Calculated properties

Task: estimate the DFT-LDA result for a zinc atom occupying an aluminum lattice site (site 2 of 2) in In3GaAl2As6 [Pm] (1 in 4) (remark: doubtful: it includes the strain energy of another functional's geometry).
Answer: ΔE_sub 1.11 eV

Q: What does MACE-MPA-0 (machine-learned potential) give for Mn substituting for Ru in Ta3Ru [Pm-3n] (1 in 8)?
A: The ΔE_sub is 0.62 eV.

Task: estimate the HSE06 hybrid DFT result for P substituting for Se in MgZnSeTe [R3m] (1 in 16) (remark: doubtful: it includes the strain energy of another functional's geometry).
Answer: ΔE_sub 2.96 eV

Task: estimate the r2SCAN meta-GGA result for a zinc atom occupying a silver lattice site in AgCu7 [Fmmm] (1 in 4).
Answer: ΔE_sub -0.76 eV